{"formula": "interstitial O in loosely packed, low-density amorphous InGaZnO4 (5.53 g/cm³)", "case": "site of a peroxide dumbbell at defect charge 0, one O lying 1.99 Å from Ga and 2.10 and 2.43 Å from two Zn, its partner 1.98 and 2.01 Å from two Zn", "xc": "HSE06 (relaxed in HSE06)", "remark": "a learned potential made the glass; not checked against measurements, and a related check on crystals missed; one site in one model", "effective two-electron correlation energy (U_eff) [eV]": -0.78}